DFT results

Calculations on YBiNi2O6 (R3) with r²SCAN+U yield a heat of formation of -1.85 eV/atom.